Computed values

isolated neutral He–Ru atom pair, energetically most favorable electronic state identified
functional: scalar-relativistic r²SCAN
energy separation of the two lowest-lying electronic configurations found at an internuclear distance of 0.07 Å: 0.38 eV
energy separation of the two lowest-lying electronic configurations found at an internuclear distance of 0.1 Å: 0.09 eV
energy separation of the two lowest-lying electronic configurations found at an internuclear distance of 0.125 Å: 0.02 eV
energy separation of the two lowest-lying electronic configurations found at an internuclear distance of 0.15 Å: 0.04 eV
energy separation of the two lowest-lying electronic configurations found at an internuclear distance of 0.2 Å: 0.03 eV
energy separation of the two lowest-lying electronic configurations found at an internuclear distance of 0.25 Å: 0.35 eV

cubic zinc-blende ZnO with 8.33% of the cations substituted by Li and 8.33% by Ga, zero stress, one Zn₄₀Li₄Ga₄O₄₈ special quasirandom structure (SQS)
functional: HSE06 on r²SCAN+rVV10 geometries
remark: not checked against measurements
relative energy with respect to the wurtzite phase: 5.0 meV per formula unit

diamond cubic Si (space group Fd-3m), As on Si's site next to C on Si's site, net spin 0 μB at charge +1 and 1 μB at charge 0
functional: DFT-r2SCAN
remark: the pair isn't bound at some charges; such barriers missed their lab check, and real ones can be far lower
Eb,p (classical, CC diagram, q = 0 before capture): 0.04 eV

an isolated pair of neutral Rh and W atoms, lowest electronic state found, spin-unrestricted
functional: scalar-relativistic r²SCAN
⟨S²⟩ at 0.4 Å: 3.76
⟨S²⟩ at 0.45 Å: 8.76
⟨S²⟩ at 0.5 Å: 8.75
⟨S²⟩ at 0.6 Å: 8.75
⟨S²⟩ at 0.7 Å: 8.75
⟨S²⟩ at 0.8 Å: 4.16

H-terminated Si₀.₅Ge₀.₅(100)-(2×1) (one H per dimer atom), C atom (in C2H5; bonded to 2 H and C, and to Si of the surface) of reacted AlEt3 (split into C4H10Al (on Ge) and C2H5 (on Si)), adsorbed at a surface density of 0.82 × 10¹⁴ per cm²
functional: HSE06 ΔSCF on r²SCAN+rVV10 geometries
remark: not checked against measurements; one random arrangement of the alloy; other products may be lower
C 1s core-level shift vs. C bonded to 2 H, C and Al in gas-phase Al(C2H5)3: 0.11 eV

amorphous HfO₂ with 6.7 OH per 100 Å² of surface, tetrakis(dimethylamido)hafnium adsorbed on a full inhibitor layer of acetic acid (bound by AcOH + OH* → C2H3O2* + H2O; 6.7 per nm²), supercell area 1.19 nm², p_gas = 10 Pa
functional: transition-state theory on optB88-vdW//r²SCAN+rVV10
remark: not checked against measurements; one patch of a glass that a learned potential made; with estimated vibrations
log10 of the equilibrium site occupancy (fraction of sites) by the intact molecule at 250 °C, neglecting reactions: -11.1

Σ3 (112)[1-10] symmetric tilt grain boundary in CsCl-type RuAl
functional: DFT-PBEsol
remark: not checked against measurements
grain boundary formation energy: 0.610 J m⁻²

CH₃O* on Rh(211), lateral cell area: 1.07 nm²
functional: optB88-vdW//rev-vdW-DF2
remark: the surface itself rearranges
mean formation energy per adsorbate at 10.3 per nm², referenced to CH₄(g), H₂O(g) and H₂(g): 1.11 eV

wurtzite GaN doped with 25% Gd on the cation sites, zero stress, one Ga₃₆Gd₁₂N₄₈ special quasirandom structure (SQS)
functional: r²SCAN+rVV10
remark: not checked against measurements
clamped static relative permittivity perpendicular to the c axis: 11.45
static relative permittivity εr along c at constant strain: 13.76

an extra Ag atom in amorphous Ta50N32O18, relaxed from the largest voids, mean over sites
functional: PBEsol on r²SCAN geometries
remark: not checked against measurements; a learned potential made the glass; the glass settled further at some sites
heat of solution relative to bulk Ag: 1.91 eV

splitting of chemisorbed SiI₄ into adsorbed SiI₃ and an iodine adatom on Si-terminated NiSi₂(111)
functional: optB88-vdW//rev-vdW-DF2
remark: not checked against measurements; an adsorbate has partly split
reaction energy E_rxn, non-interacting separate adsorbates: -1.17 eV

aqueous conversion of [Fe(C2H8N2)2(H2O)2]³⁺ (octahedral, doublet, ligand bound by 4 amine N) to [Fe(C2H8N2)(C2H9N2)(OH)(H2O)2]³⁺ (octahedral, sextet, ligand bound by 3 amine N, protonated at amine N), balanced by liquid water; ligand, in any protonation state: ethylenediamine
functional: PBE0-D3(BJ)/SMD//B3LYP-D4 with no outer waters
remark: not checked against measurements
ΔG° at 25 °C: -36.9 kJ/mol